We ran GGA-PBEsol on Bi replacing Zr (site 2 of 4) in Zr5Te6 (P-3m1, no. 164) (1 in 15) and found that its density of states within about 0.4 eV of the Fermi level is 0.596 states/eV per atom.
We ran GGA-PBEsol on the (100) surface of Ni2PtRh (I-4m2, no. 119) (3.6 Å film) and found that its surface energy is 2.48 J/m2.
We ran MACE-MPA-0 (machine-learned potential) on neutral Co on the Ge site in Co2MnGe (P4/mmm, no. 123) (32-atom cell, from the pure elements) and found that its defect formation energy is 0.92 eV.
We ran MS-B86bl on Ce2TeSeF2 (P4mm, no. 99) and found that its volume is 21.8 Å³/atom.